Computed values

Ge-doped GaAs (2×10¹³ cm⁻³) under +0.6% strain; VASP (PBEsol) (remark: the next with an even envelope); splitting ΔE to the next level 15.7 meV
+0.45%-strained Si with [Ga] = 4 × 10¹⁴ cm⁻³; effective-mass theory with HSE06 parameters and dopant level (remark: the next with an even envelope); splitting ΔE to the next level 32.9 meV
InP:Cd ([Cd] = 2×10¹⁴ cm⁻³, ε = +0.6%); VASP (PBEsol) (remark: the next with an even envelope); splitting ΔE to the next level 24.7 meV
GaAs:Si ([Si] = 1.8×10¹⁴ cm⁻³, ε = +0.3%); effective-mass theory with HSE06 parameters and dopant level (remark: the next with an even envelope); splitting ΔE to the next level 12.9 meV
+0.6%-strained Si with [B] = 4 × 10¹⁴ cm⁻³; VASP (PBEsol) (remark: the next with an even envelope); splitting ΔE to the next level 24.9 meV
Mg-doped InP (2×10¹³ cm⁻³) under +0.5% strain; VASP (PBEsol) (remark: the next with an even envelope); splitting ΔE to the next level 19.7 meV
Mg-doped GaP (1×10¹³ cm⁻³) under +0.42% strain; VASP (r2SCAN) (remark: the next with an even envelope); splitting ΔE to the next level 24.2 meV
SiC with 3×10¹⁶ cm⁻³ P at +0.6% strain; VASP (r2SCAN) (remark: the next with an even envelope); splitting ΔE to the next level 32.4 meV
Si with 1×10¹³ cm⁻³ Bi at +0.45% strain; VASP (r2SCAN) (remark: the next with an even envelope); splitting ΔE to the next level 9.14 meV
Si with 7.5×10¹⁴ cm⁻³ Sb at −0.1% strain; effective-mass theory with HSE06 parameters and dopant level (remark: the next with an even envelope); splitting ΔE to the next level 5.98 meV
Cd-doped GaP (1×10¹⁷ cm⁻³) under +0.45% strain; effective-mass theory with HSE06 parameters and dopant level (remark: the next with an even envelope); splitting ΔE to the next level 25.9 meV
+0.33%-strained Si with Al doping of 1 × 10¹⁵ cm⁻³; effective-mass theory with HSE06 parameters and dopant level (remark: the next with an even envelope); splitting ΔE to the next level 24.1 meV
+0.1%-strained Si with [As] = 9 × 10¹⁴ cm⁻³; VASP (PBEsol) (remark: the next with an even envelope); splitting ΔE to the next level 6.18 meV
N-doped SiC (1×10¹⁵ cm⁻³) under +0.2% strain; VASP (r2SCAN) (remark: the next with an even envelope); splitting ΔE to the next level 30.8 meV
Be-doped GaP (2×10¹³ cm⁻³) under +0.55% strain; effective-mass theory with HSE06 parameters and dopant level (remark: the next with an even envelope); splitting ΔE to the next level 31.6 meV
Hg-doped InP (1.5×10¹³ cm⁻³) under +0.6% strain; VASP (PBEsol) (remark: the next with an even envelope); splitting ΔE to the next level 25.8 meV
Zn-doped GaAs (2×10¹³ cm⁻³) under +0.315% strain; VASP (PBEsol) (remark: the next with an even envelope); splitting ΔE to the next level 10.3 meV
InP:C ([C] = 1.5×10¹⁴ cm⁻³, ε = +0.6%); effective-mass theory with HSE06 parameters and dopant level (remark: the next with an even envelope); splitting ΔE to the next level 27.3 meV
phosphorus-doped silicon with an impurity concentration of 3.5×10¹⁴/cm³; VASP (PBEsol) (remark: the next with an even envelope); splitting ΔE to the next level 7.21 meV
Ca-doped InP (1.2×10¹⁵ cm⁻³) under +0.52% strain; VASP (r2SCAN) (remark: the next with an even envelope); splitting ΔE to the next level 21.9 meV